- Hf6GeAs2 (space group P31m), neutral vacant arsenic site, 27-atom supercell, referenced to the pure elements: SevenNet-0 (machine-learned potential) formation enthalpy 3.39 eV
- Zn2Hg2OF6 (space group Fd-3m), neutral vacant zinc site, 44-atom supercell, referenced to the pure elements: r2SCAN+rVV10 formation enthalpy 7.90 eV
- Zn5Cd2S7 (space group Cm): PBEsol theoretical largest eigenvalue gap in the neighborhood of the Fermi level 1.627 eV, theoretical occupied-unoccupied gap 1.627 eV
- Nb4C5 (space group I4/m): PBEsol ΔE_f -0.07 eV per atom
- Pb5Sn2Se7 (space group C2/m), (001) surface, 9.5 Å film: PBEsol IP 4.56 eV
- Cd6S4SeTe (space group P1): HSE06 theoretical largest eigenvalue gap in the neighborhood of the Fermi level 1.216 eV, theoretical occupied-unoccupied gap 1.216 eV
- Y3Sc2Al2N7 (space group C2/m), As substituting for N (next to 3 Al and 3 Y), 1 in 21: HSE06 (remark: doubtful: it includes the strain energy of another functional's geometry) ΔE_sub 2.91 eV
- Pb4S2SeTe (space group Pmm2), bismuth-for-tellurium substitution, 1-in-4 replacement: r2SCAN lattice parameter along the a axis 4.361 Å, b lattice parameter 6.135 Å, length of lattice vector c 8.897 Å, average distance from the dopant site to its 6 nearest neighbors 3.173 Å, relative change in volume per atom 0.127 %